First-principles data

When a film of SiO2 (001) [P41212] on Ba2HfS4 (001) is calculated with r²SCAN+rVV10, the work of separation is 1.96 J/m^2, the shortest interatomic distance across the interface is 2.12 Å and the interface dipole potential is 3.32 eV.